Simulation summary

Within r²SCAN, the AlMg2Rh3(010) surface (Cmmm, no. 65) is found to have a specific surface energy of 1.69 J m-2. the BrClTl(110) surface (Fmm2, no. 42) was studied in r2SCAN+rVV10 (remark: perhaps lowered by a distortion), where its specific surface energy equals 0.14 J m-2. The (110) surface of Cu2HgSiSe4 (Pmn21) was studied in r²SCAN, where its specific surface energy equals 0.20 J m-2. the CoNiSb2(10-10) surface (P-3m1, no. 164) was studied in r²SCAN, where its specific surface energy equals 1.04 J m-2. the BiO2(111) surface (C2/c, no. 15) was studied in r²SCAN, where its specific surface energy equals 0.90 J m-2. the AsLa8O48Sb7Ti8(10-10) surface (P312, no. 149) was studied in r²SCAN (remark: may be polar), where its specific surface energy equals 1.62 J m-2. Within r²SCAN, the tetragonal O3SnSr(100) surface is found to have a specific surface energy of 1.36 J m-2. Within r²SCAN, the A15 GeMo3(211) surface is found to have a specific surface energy of 2.55 J m-2. Within r²SCAN, the Cs24O24Pr7Y(110) surface (Cm, no. 8) (remark: perhaps lowered by a distortion) is found to have a specific surface energy of 0.22 J m-2. Within r²SCAN, the BiCu3Ni4O12(321) surface (Im-3, no. 204) is found to have a specific surface energy of 1.32 J m-2. The (001) surface of KBaVO4 (Pnma) was studied in r2SCAN+rVV10, where its specific surface energy equals 0.69 J m-2. Within r²SCAN, the (101) surface of LaNi2GeSb (P4/nmm) (no spin) is found to have a specific surface energy of 1.20 J m-2.